{"compound": "aqueous conversion of [Ti(C4H4O6)(H2O)4]⁺ (octahedral, doublet, ligand bound by 1 alcohol O and 1 carboxyl O, protonated at alcohol O and carboxyl O) to [Ti(C4H5O6)(OH)(H2O)4]⁺ (octahedral, doublet, ligand bound by 1 carboxyl O, protonated at alcohol O ×2 and carboxyl O)", "system": "balanced by liquid water; ligand, in any protonation state: L-tartrate", "method": "r2SCAN-D4/SMD//B3LYP-D4 with no outer waters", "remark": "not checked against measurements", "standard Gibbs energy change at 25 °C [kJ mol⁻¹]": 23.3}
{"compound": "In-Ga-Zn oxide (amorphous, 5:1:3 metal atomic ratio)", "system": "Zn atom (neighbours O at 1.90, 1.97 and 1.99 Å; H at 1.66 Å; nearest metal Zn at 2.63 Å; 1.66 Å from the defect) at an O vacancy holding one H (charge +1; as H on metal; the missing O was bonded to 2 In and 2 Zn; nearest metals Zn at 1.8 Å, In at 2.2 Å, In at 2.2 Å, Zn at 2.9 Å and Zn at 3.5 Å)", "method": "DFT-r2SCAN", "remark": "such values missed their lab check; a learned potential made the glass", "C_Q(⁶⁷Zn) [MHz]": -16.4, "electric field gradient asymmetry parameter": 0.26}
{"compound": "(NH2 + H)/AlN(10-10) at full coverage (one NH2 atop each surface Al, one H atop each surface N)", "system": "band of the Al-N stretch of NH2 bonded to Al (2 modes per cell) at the reacting site after the step N-H* + Hf(NMe2)4 → N-Hf(NMe2)3* + HNMe2, cell area 0.9 nm²", "method": "DFT-PBEsol", "remark": "the product may have lower forms", "average bond length for the stretching mode [Å]": 1.840}
{"compound": "ScAl", "space_group": "No. 221", "system": "freestanding 1.43 nm (110) film, 6-layer slab", "method": "RPBE on rescaled r2SCAN geometries", "remark": "this method missed its lab check on elements' work functions", "work function [eV]": 3.44}
{"compound": "Ta diffusion along the (20-21)[1-210] symmetric tilt grain boundary in hcp Ru", "method": "RPBE", "remark": "the same calculation in r2SCAN missed its lab check", "ΔE_seg (reference: most stable solute site in bulk Ru, negative = segregation favored) [eV]": -0.51}
{"compound": "TiO2-terminated tetragonal SrTiO3(001), initially bare, with 0.8 O per nm² each replaced by 2 F", "system": "1.21 nm² surface cell", "method": "rev-vdW-DF2//r2SCAN+rVV10", "vacuum level shift relative to the unmodified surface, referenced to the electrostatic potential deep in the slab [eV]": 0.39}
{"compound": "clean Pt(110)", "system": "recoil ejection of Pt from the surface, surface-normal outward recoil of the topmost Pt (7 Pt-Pt bonds to the surface), lateral cell 0.87 nm², 0 K", "method": "r2SCAN molecular dynamics", "remark": "this method missed its lab check on differences between elements' cohesive energies; r2SCAN probably overstates the slab's magnetism; from the kinematics of one elastic head-on hit from behind, so not a sputtering threshold", "binary-collision lower limit on the He ion energy needed for the threshold recoil [eV]": 86.2, "binary-collision lower limit on the Ne ion energy needed for the threshold recoil [eV]": 20.0, "binary-collision lower limit on the Ar ion energy needed for the threshold recoil [eV]": 12.0, "binary-collision lower limit on the Kr ion energy needed for the threshold recoil [eV]": 8.08, "binary-collision lower limit on the Xe ion energy needed for the threshold recoil [eV]": 7.06, "lowest primary electron energy able to impart the threshold recoil [keV]": 426}
{"compound": "substitutional In on a top-layer N site of the TiN(100) surface", "system": "In moves off-site on relaxation", "method": "rev-vdW-DF2", "remark": "this method missed its lab check on pure metals; run without spin, though it may be magnetic; reference state: run without spin, though it may be magnetic", "E_segr from a like site at 4.3 Å depth to this site (negative if exothermic) [eV]": -8.19}
{"compound": "hydroxylated monoclinic HfO2(-111) slab carrying 2.3 bridging and 2.3 terminal OH groups per square nanometer", "system": "band of the Si-O stretch of O bonded to Hf and Si (one mode per cell) at the reacting site after the step O-H* + SiCl4 → O-SiCl3* + HCl, cell area 1.3 nm²", "method": "rev-vdW-DF2", "remark": "not checked against measurements; the product may have lower forms", "infrared intensity per cell for polarization perpendicular to the surface [km/mol]": 72}
{"compound": "polar orthorhombic (Pca21) Hf0.75Zr0.25O2 with Ga on 6.25% of the cation sites and compensating vacancies on 1.56% of the O sites", "system": "zero stress, one Hf23Zr7Ga2O63 SQS supercell, coherent switching, oxygen moving across the cation planes, Pbcm pathway", "method": "r2SCAN+rVV10", "remark": "this method missed its lab check; real films switch at far lower fields", "intrinsic coercive field from the maximum slope of the switching path, forward [MV/cm]": 16.7, "theoretical intrinsic coercivity from the steepest slope of the polarization-reversal path, backward [MV/cm]": 15.6}
{"compound": "the reaction SiH2I2* → SiHI2* + H* on Si-terminated IrSi(011) (axes b < a < c) precovered with 5.1 F per nm²", "system": "1.57 nm² cell", "method": "RPBE//rev-vdW-DF2", "remark": "it may split as it lands; the saddle is mainly another motion than the bond's breaking; the reactant is unbound in this method, so this means little", "E_a from the adsorbed reactant [eV]": 0.02}
{"compound": "gas-phase abstraction reaction of NbF5 with GeH3 to give NbF4 and GeH3F", "method": "PBE0-D3(BJ)//ωB97X-D3(BJ)", "remark": "the same calculation in ωB97M-V missed its lab check on activation energies", "enthalpy of the doublet transition state relative to the separated reactants at 298 K [kJ mol⁻¹]": 7.3}
{"compound": "In-Ga-Zn oxide (amorphous, 2:1:3 metal atomic ratio)", "system": "Zn atom (bonded to 4 O; to 5 O without the defect; 3.74 Å from the defect) at interstitial H (charge -1; as H on metal; nearest metals Zn at 1.6 Å, Zn at 1.7 Å, Ga at 2.5 Å, Zn at 2.5 Å and Ga at 3.0 Å)", "method": "DFT-r2SCAN", "remark": "not checked against measurements; a learned potential made the glass; usually not the lowest form at this charge; without the cell's charged background, about 0.2 eV higher per unit of positive charge; with the core hole its sign may differ", "initial-state Zn 1s core-level binding energy shift relative to the Zn average in the defect-free film [eV]": -0.13, "Zn 1s binding energy shift without final-state effects, relative to the same atom in the absence of the defect [eV]": 0.11}
{"compound": "ZrSe2-supported ZrSSe layer (S-Zr-Se bottom to top) under the AbC AcB → AbC BaC sliding transition", "system": "sites labeled bottom to top, uppercase for anions and lowercase for cations, strained to the same lattice parameter", "method": "rev-vdW-DF2", "remark": "not checked against measurements", "a-axis lattice constant [Å]": 3.740, "Δ(V_vac,top − V_vac,bottom) [mV]": -97.5, "switchable 2D polarization (half the absolute change in out-of-plane dipole moment per unit area) [pC/m]": 0.432}
{"compound": "gaseous TaO2F", "system": "name: fluorodioxotantalum", "method": "binary-encounter-Bethe (BEB) theory on G0W0 levels//ωB97X-D3(BJ)", "remark": "not checked against measurements", "total ionization cross section at an incident electron energy of 100 eV [Å²]": 8.95, "total ionization cross section at an incident electron energy of 200 eV [Å²]": 7.74, "total ionization cross section at an incident electron energy of 500 eV [Å²]": 4.88, "total ionization cross section at an incident electron energy of 1000 eV [Å²]": 3.05}
{"compound": "GaN(10-10) with one OH on each top Ga and one H on each top N, after adsorption of 2.0 HF per nm²", "system": "0.99 nm² surface cell", "method": "HSE06//r2SCAN+rVV10", "remark": "a rebuilt layer, which a real surface needn't reach", "valence band maximum of the slab's upper half relative to vacuum [eV]": -6.72, "conduction band minimum of the slab's upper half relative to vacuum [eV]": -2.95}
{"compound": "V_GaH_3 near the interface of amorphous SiO2 on amorphous InGaZnO4", "system": "2.6 Å deep in a-InGaZnO4, measured from interface 1", "method": "DFT-HSE06", "remark": "one site in one model; one charge is only metastable; the glass itself may hold the carrier; includes a wider rearrangement of the stack; this method missed its lab check", "thermodynamic transition level ε(+1/0) relative to the valence band maximum of amorphous InGaZnO4 [eV]": -0.31}
{"compound": "an O vacancy near the interface of amorphous SiO2 on β-Ga2O3(-201)", "system": "3.0 Å into the β-Ga2O3 from interface 2, at a site bonded to 4 Ga", "method": "DFT-HSE06", "remark": "one site in one model; a metastable level; includes a wider rearrangement of the stack; not converged with the cell's size; this method missed its lab check; includes rebonding", "vertical level above valence band of β-Ga2O3 (charge +1 to +2) [eV]": 1.79, "E_rel (q: +1 → +2, after the vertical transition) [eV]": 2.25, "mass-weighted displacement ΔQ between charge states +2 and +1 [amu^½ Å]": 25.3}
{"compound": "HZO", "space_group": "No. 7", "system": "Y_Zr-Vac_O associate, O site, 1 Hf + 2 Zr neighbours at a mean 2.11 Å, net moment 0 μB at charge -1 and 1 μB at charge -2, metastable form at charge -1", "method": "DFT-r2SCAN", "remark": "one charge is never the lowest (negative U); the pair isn't bound at some charges; the host also self-traps holes; such energies were too low in their lab check", "classical (Franck-Condon) emission energy for radiative hole capture at charge -2 [eV]": 3.66}
{"compound": "thulium-doped tetragonal ZrO2 (space group P42/nmc) with Tm on 6.25% of its cation sites and compensating vacancies on 1.56% of its O sites", "system": "relaxed lattice parameters and positions (zero stress), one Zr30Tm2O63 SQS, no configurational averaging", "method": "r2SCAN+rVV10", "mean net Bader charge of Tm [e]": 2.23, "mean net Bader charge of Zr [e]": 2.69, "mean net Bader charge of O [e]": -1.35}
{"compound": "In-Ga-Zn oxide (amorphous, 10:1:1 metal atomic ratio)", "system": "In atom (with a share of the trapped electrons; neighbours O at 2.15, 2.16, 2.26 and 2.28 Å; nearest metal In at 3.10 Å; 4.09 Å from the defect) at interstitial H (charge -1; as a hydroxyl; nearest metals In at 2.7 Å, In at 2.8 Å, Zn at 2.9 Å, In at 3.2 Å and In at 3.3 Å)", "method": "r2SCAN ΔSCF", "remark": "not checked against measurements; a learned potential made the glass; it may ionize in a larger cell; metals trap two of the electrons, and in HSE06 such forms are almost never as stable as charge +1; without the cell's charged background, about 0.2 eV higher per unit of positive charge", "XPS chemical shift ΔE_b of the In 3d level relative to its mean in the defect-free film [eV]": -0.12}
{"compound": "aqueous conversion of [Ti(C6H4O2)(H2O)4]⁺ (octahedral, doublet, ligand bound by 2 phenolic O) to [Ti(C6H5O2)(OH)(H2O)3]⁺ (octahedral, doublet, ligand bound by 1 phenolic O and 1 phenolic OH, protonated at coordinated phenolic O)", "system": "balanced by liquid water; ligand, in any protonation state: catecholate", "method": "ωB97M-V/SMD//B3LYP-D4 with no outer waters", "remark": "not checked against measurements", "standard Gibbs energy change at 25 °C [kJ mol⁻¹]": 7.0}
{"compound": "O-site vacancy in 1:5 Ga:Zn amorphous oxide (cation atomic ratio)", "system": "150-atom supercell, sample 6", "method": "HISS + transition-state theory with r2SCAN prefactors", "remark": "a learned potential made the glass; not checked against measurements; corrected for the glass's own relaxation", "log₁₀(D / cm² s⁻¹) in charge state +2 at 100 °C": -22.5, "log₁₀(D / cm² s⁻¹) in charge state +2 at 200 °C": -17.5, "log₁₀(D / cm² s⁻¹) in charge state +2 at 300 °C": -14.3, "log₁₀(D / cm² s⁻¹) in charge state +2 at 400 °C": -12.0}
{"compound": "amorphous In-Zn-O with In:Zn = 1:2", "system": "O atom (bonded to 2 In and 2 Zn; 3.42 Å from the defect) at an O vacancy holding one H (charge -1; as H on metal; the missing O was bonded to 2 In and 2 Zn; nearest metals Zn at 1.9 Å, In at 2.1 Å, In at 2.3 Å, Zn at 2.7 Å and Zn at 3.2 Å)", "method": "DFT-r2SCAN", "remark": "such values missed their lab check; a learned potential made the glass; it may ionize in a larger cell; metals trap two of the electrons, and in HSE06 such forms are almost never as stable as charge +1", "nuclear quadrupole coupling constant C_Q of ¹⁷O [MHz]": 2.47, "electric field gradient asymmetry parameter": 0.74}
{"compound": "Sc at the Σ3 (110) twist grain boundary in bcc Mo", "system": "1.19 solute atoms per nm²", "method": "RPBE", "remark": "the same calculation in r2SCAN missed its lab check; the solute's site lies off the boundary plane", "minimum segregation energy over all sites, relative to the most stable bulk Mo site (negative if bound) [eV]": 0.12}
{"compound": "amorphous In-Zn oxide (In:Zn = 1:1)", "system": "Zn atom (neighbours O at 1.95, 1.95 and 2.08 Å; H at 1.61 Å; nearest metal Zn at 2.72 Å; 1.61 Å from the defect) at interstitial H (charge -1; as H on metal; nearest metals Zn at 1.6 Å, Zn at 1.6 Å, In at 2.9 Å, In at 2.9 Å and In at 3.2 Å)", "method": "HSE06 on r2SCAN geometries", "remark": "such values missed their lab check; a learned potential made the glass; usually not the lowest form at this charge; includes a lasting rearrangement of the glass; the sign means little, as η is near 1", "C_Q(⁶⁷Zn) [MHz]": 22.6, "electric field gradient asymmetry parameter": 0.99}
{"compound": "P6₃mc phase of GaN with 1.39% of its nitrogen atoms replaced by antimony (6.1×10²⁰ cm⁻³)", "system": "neutral dopants arranged periodically, fixed undoped r2SCAN cell, without spin-orbit interaction", "method": "DFT-r2SCAN", "remark": "not checked against measurements", "computed average in-gap impurity band energy relative to the VBM [eV]": 0.71, "computed in-gap impurity band minimum (energy above the VBM) [eV]": 0.59, "computed upper edge of the dopant-induced band in the gap with respect to the valence-band maximum [eV]": 0.82, "fractional occupation of the impurity band in the band gap [%]": 100, "degree of localisation on Sb of the impurity band in the gap [%]": 36, "percentage of the dopant-induced band in the gap residing on the atoms next to antimony [%]": 16}
{"compound": "NH2/NH-terminated β-Si3N4(0001) (6.0 and 6.0 nm⁻², respectively)", "system": "reaction Al-N-H* + Si2Cl6 → Al-N-Si(SiCl3)Cl2* + HCl (next cycle's ligand exchange; following N-H* + AlMe3 → N-AlMe2* + CH4 and then N-AlMe2* + NH3 → N-AlMe(NH2)* + CH4 and then N-AlMe(NH2)* + NH3 → N-Al(NH2)2* + CH4; the grafted Al is bonded to one N and two NH2 of the surface; SiCl3 = trichlorosilyl), 1.50 nm² supercell", "method": "r2SCAN+rVV10", "length of the new silicon–nitrogen bond in the reaction product [Å]": 1.66}
{"compound": "Sc at the coincidence interface of Mo(110) with Al-terminated α-Al2O3(0001)", "system": "one solute atom per 0.77 nm², matched at 11:4 surface cells, rotated by 7.1°, Al2O3 strained by 2.4% and -3.9%", "method": "DFT-PBEsol", "remark": "not checked against measurements; an idealized interface, with no sites tried inside the Al2O3; the cell's two interfaces act on each other across the thin layer", "ΔE_seg for the most stable segregation site, bulk Mo substitutional reference (negative = attractive) [eV]": -2.44}
{"compound": "elementary step CH3C(CH3)OH* + * → CH3C(CH2)OH* + H* on W(110)", "method": "optB88-vdW//rev-vdW-DF2", "remark": "the same calculation in rev-vdW-DF2 missed its lab check", "E_a from the adsorbed reactant [eV]": 0.58}
{"compound": "surface reaction Si3H8* → SiH3SiH2SiH2* + H* on the (111) face of NiSi with mixed Ni–Si termination and 1.9 preadsorbed OCH(CH3)CH2N(CH3)2 per nm²", "system": "1.54 nm² cell, dmap: 1-dimethylamino-2-propoxide", "method": "harmonic transition-state theory on r2SCAN+rVV10//rev-vdW-DF2", "remark": "the same calculation in rev-vdW-DF2 missed its lab check on clean surfaces' barriers; the layer rearranges into a lower form than its reference; the layer has a lower arrangement that the search missed; getting through the layer probably has a higher barrier; no saddle, as the path falls straight to the products", "300 °C reverse rate constant per site at unit coverages, log10(k/s⁻¹)": 1.5}
{"compound": "Si vacancy with added H near the interface of SiO2 on Si(001) (model 2)", "system": "distance from interface 1 into the Si: 2.7 Å", "method": "HISS", "remark": "one site in one model; shallow levels aren't counted", "q(E_F = E_VBM), Si [e]": 1, "stable defect charge at the n-type limit of the Si gap (E_F = E_CBM) [e]": -1}